Compound; Symmetry; Theory; Formation energy [eV/atom]
Zr4CoCu; Cmmm; r2SCAN meta-GGA; -0.11